Calculated properties

In6Au12Pd [R-3] was studied in r2SCAN, where its lattice parameter a equals 10.25 Å, its lattice parameter c equals 12.10 Å, its density equals 14.30 g/cm³, its mean distance to the closest neighbouring atom equals 2.780 Å and its smallest interatomic separation equals 2.752 Å.

Within r2SCAN, silicon substituting for germanium (site 1 of 3) in SrGe2O5 [P-1] (1 of 8 replaced) is found to have a lattice parameter a of 5.530 Å, a b-axis lattice constant of 5.616 Å, a lattice parameter c of 6.879 Å, an average distance from the dopant site to its 6 nearest neighbors of 1.830 Å and a per-atom volume change ΔV/V_0 of -1.461 %.